When (La, V) co-doped monoclinic HfO₂ (P21/c) with 9.38% La and 9.38% V on the cation sites (cell and ions relaxed to zero stress, single Hf₂₆La₃V₃O₆₄ SQS cell) is calculated with r²SCAN+rVV10, the effective coordination number (ECN) of La is 6.4, the average bond length of La is 2.349 Å, the effective coordination number (ECN) of Hf is 6.4, the average bond length of Hf is 2.121 Å, the effective coordination number (ECN) of V is 4.4 and the average bond length of V is 1.813 Å.
We ran r²SCAN+rVV10 on antipolar orthorhombic ZrO₂ (Pbca) with 3.12% of the cations replaced by La and 1.56% of the anions by H (cell and ions relaxed to zero stress, single Zr₃₁LaO₆₃H SQS cell) and found that its effective coordination number (ECN) of La is 7.0, its average bond length of La is 2.365 Å, its effective coordination number (ECN) of Zr is 6.8, its average bond length of Zr is 2.149 Å, its effective coordination number (ECN) of O is 3.4 and its average bond length of O is 2.150 Å.
We ran r²SCAN+rVV10 on perovskite (SrZrO₃)_8 containing 1 Sr-site La and 1 O-site N (Pm-symmetry configuration, lowest in energy of those found, stress σ = 0) (remark: not checked against measurements) and found that its ECN of La is 7.1, its largest lanthanum shift from the ideal position is 0.22 Å, its average Zr bond length is 2.103 Å, its shortest nearest-neighbour bond length at Zr sites is 2.079 Å, its ECN of Zr is 6 and its largest zirconium shift from the ideal position is 0.05 Å.
When (La, P) co-doped monoclinic HfO₂ (P21/c) with 6.25% La and 6.25% P on the cation sites (cell and ions relaxed to zero stress, single Hf₂₈La₂P₂O₆₄ SQS cell) is calculated with r²SCAN+rVV10, the effective coordination number (ECN) of La is 6.1, the average bond length of La is 2.359 Å, the effective coordination number (ECN) of Hf is 6.4, the average bond length of Hf is 2.118 Å, the effective coordination number (ECN) of P is 4.0 and the average bond length of P is 1.552 Å.